Within r²SCAN, La10Co2InSn in I4/mmm (remark: doubtful: the cell and its end members may not have kept one structure) is found to have an energy of mixing from La5CoSn and La5CoIn in the P4/mmm structure of -0.959 meV/atom.